Task: estimate the PBE0-D3(BJ)/SMD//B3LYP-D4 with 12 explicit outer waters result for the aqueous equilibrium [Ti(C2O4)2(OH)2]²⁻ + C2H2O4 ⇌ [Ti(C2O4)3]²⁻ + 2 H2O (ligand, in any protonation state: oxalate) (remark: not checked against measurements, and ωB97M-V/SMD's mean absolute error on binding constants is 2.5 log units).
Answer: logarithmic equilibrium constant log K at 25 °C 1.1

Task: estimate the ωB97M-V/C-PCM//B3LYP-D4 with no outer waters result for the ligand exchange [TiO(C$_2$H$_3$O$_2$)(OH)$_3$(H$_2$O)]²⁻ + C$_2$H$_4$O$_2$ → [TiO(C$_2$H$_3$O$_2$)$_2$(OH)$_2$]²⁻ + 2 H$_2$O in water (ligand, in any protonation state: acetate) (remark: not checked against measurements, and ωB97M-V/SMD's mean absolute error on binding constants is 9.3 log units).
Answer: logarithmic equilibrium constant log K at 25 °C 9.2